1. Σ7(123) grain boundary in W with O at interstitial site 1 and Si substituted at the loose site: LDA (SIESTA, on a learned potential's structure, basis: double-ζ polarised, reach ang: 12, transmission mesh ang: 140) area-specific resistance (ASR) 1.445 fΩ m²
2. a Σ3 twist (110) grain boundary in Co with its tight atom taken out: LDA (SIESTA, on a learned potential's structure, single-ζ) area-specific resistance (ASR) 0.4642 fΩ m²
3. Mo Σ5(310) grain boundary: r2SCAN (CP2K, on a learned potential's structure) area-specific resistance (ASR) 0.6353 fΩ m²
4. Σ19(331) grain boundary in Co with substitutional C at the loose site: r2SCAN (our DFT code) area-specific resistance (ASR) 0.7343 fΩ m²
5. a Σ5(310) grain boundary in Cu with S in hole 1: r2SCAN (our DFT code, on a learned potential's structure) area-specific resistance (ASR) 0.9259 fΩ m²
6. Σ3(111) twin boundary in W with O occupying interstitial position 1: LDA (CP2K, unrelaxed, minimal basis) area-specific resistance (ASR) 0.588 fΩ m²
7. C-doped Σ7(0001) Ru twist boundary (interstitial position 2): LDA (SIESTA, unrelaxed, minimal basis) area-specific resistance (ASR) 0.4714 fΩ m²
8. Σ3 twist (110) grain boundary in W with F in hole 1 and P for its roomy atom: LDA (CP2K, on a learned potential's structure) area-specific resistance (ASR) 2.257 fΩ m²